DFT results

formula	space group	case	method	remark	result
Al₅As₃PSb	Imm2, #44	Imm2-ordered, unlike-pair fraction 20%	DFT (PBEsol)	-	V/N 23.5 Å3/atom
scandium oxide chloride	Pmmn, #59	-	DFT (PBEsol)	doubtful	electron band mass 1.74 m_0
Ag₃LaO₄	Pm3̄n, #223	-	r2SCAN meta-GGA	-	V/N 14.3 Å3/atom
MgCdZn2O4	I-4m2	-	r2SCAN meta-GGA	-	V/N 10.7 Å3/atom
Cd₂Te₇Zn₅	R3m, #160	ε_biax = -0.5% in the (0001) plane	r2SCAN meta-GGA	-	V/N 30.2 Å3/atom
O₂SSc₆Zr₃	C2/m, #12	[001], [010] shear strain component = +2.25%	PET-OMAD-S (machine-learned potential)	-	strain energy 1.040 meV/atom; τ 0.789 GPa
In₂La₂MgZn	Cmme, #67	-	r2SCAN+SOC	-	DOS within ~0.4 eV of EF 0.857 states/eV per atom; energy difference ΔE with respect to the Immm ordered configuration 12.60 meV/atom
Ca3Zn	Cmcm	-	MACE-MPA-0 (machine-learned potential)	-	V/N 33.8 Å3/atom
CoFe₃Mn₂	C2/m, #12	ε_biax = +1.6% in the (001) plane	DFT (PBEsol)	doubtful	DOS within ~0.2 eV of EF 1.228 states/eV per atom; DOS spin polarization near EF 2.81 %; maximum site-projected spin moment 1.686 Bohr magnetons; strain energy 5.835 meV/atom; ⟨σ∥⟩ (tension positive) 5.614 GPa
Ge₂O₈SiSn	Pmmm, #47	-2% uniaxial deformation along [001]	DFT (PBEsol)	-	electron band mass 0.25 m_0
Y5As4Te	Immm	-	r2SCAN meta-GGA	-	V/N 25.6 Å3/atom
Al₃AsInSb₃	Pmm2, #25	-	SOGGA11	-	bulk elastic modulus 56 GPa